Simulation summary

Q: What does r²SCAN+rVV10 give for amorphous Si$_{29.9}$B$_{4.4}$Al$_{2.6}$O$_{48.6}$N$_{14.5}$ (remark: a learned potential made the glass)?
A: The density is 2.416 g/cc, the elastic modulus (E) is 101 GPa, the cation coordination number (mean) is 3.86, the mean bond length ⟨d⟩ is 1.639 angstrom and the ΔE$_{form}$ is -2.41 eV/atom.

Q: What does r2SCAN give for amorphous Ge47Te27Se26 (remark: a learned potential made the glass)?
A: The ε$_s$ is 24.3.

Task: estimate the r2SCAN result for amorphous Zr$_{19.9}$Hf$_6$Si$_6$Y$_{3.6}$O$_{54.8}$N$_{9.7}$ (remark: a learned potential made the glass).
Answer: ε$_s$ 19.4

Task: estimate the r2SCAN result for amorphous germanium-selenium (9 at.% Ge and 91 at.% Se) (remark: a learned potential made the glass).
Answer: ε$_s$ 8.38

Task: estimate the r²SCAN with HSE06's shift result for amorphous Hf$_{18.9}$Si$_{9.6}$Ba$_{7.1}$O$_{64.3}$ (remark: a learned potential made the glass).
Answer: calculated E$_g$ (Tauc) 5.70 eV and RI at 633 nm 1.842

Q: What does r²SCAN+rVV10 give for amorphous In39Sn26Zn26Al9 oxide (remark: a learned potential made the glass)?
A: The density is 6.258 g/cc, the elastic modulus (E) is 118 GPa, the cation coordination number (mean) is 5.23, the mean bond length ⟨d⟩ is 2.072 angstrom and the ΔE$_{form}$ is -1.86 eV/atom.

Q: What does HSE06 give for amorphous gallium-germanium-arsenic-tellurium-sulfur (5 at.% Ga, 6 at.% Ge, 27 at.% As, 39.7 at.% Te and 22.3 at.% S) (remark: a learned potential made the glass)?
A: The calculated bandgap without tail states is 1.48 eV.

Q: What does r²SCAN with HSE06's shift give for amorphous In$_{26.3}$Sn$_{8.3}$Zn$_{4.7}$O$_{60.7}$ (remark: a learned potential made the glass)?
A: The calculated E$_g$ (Tauc) is 1.97 eV and the RI at 633 nm is 2.136.

Task: estimate the r2SCAN result for amorphous cobalt-boron-phosphorus (60 at.% Co, 24 at.% B and 16 at.% P) (remark: a learned potential made the glass).
Answer: density 7.470 g/cc, average CN 11.0, mean bond length ⟨d⟩ 2.341 angstrom and ΔE$_{form}$ -0.127 eV/atom

Task: estimate the r²SCAN with HSE06's shift result for amorphous In$_{37.6}$Ge$_2$O$_{60.4}$ (remark: a learned potential made the glass).
Answer: RI at 633 nm 2.150

Q: What does r²SCAN+rVV10 give for amorphous Al$_{23.8}$Y$_{13.8}$Hf$_{4.2}$O$_{45.5}$N$_{12.8}$ (remark: a learned potential made the glass)?
A: The density is 4.711 g/cc, the elastic modulus (E) is 143 GPa, the cation coordination number (mean) is 5.12, the mean bond length ⟨d⟩ is 2.068 angstrom and the ΔE$_{form}$ is -3.02 eV/atom.

Q: What does r2SCAN give for amorphous Fe58Ta18Ni16W8 (remark: a learned potential made the glass)?
A: The density is 11.29 g/cc, the average CN is 12.5, the mean bond length ⟨d⟩ is 2.655 angstrom and the ΔE$_{form}$ is 0.140 eV/atom.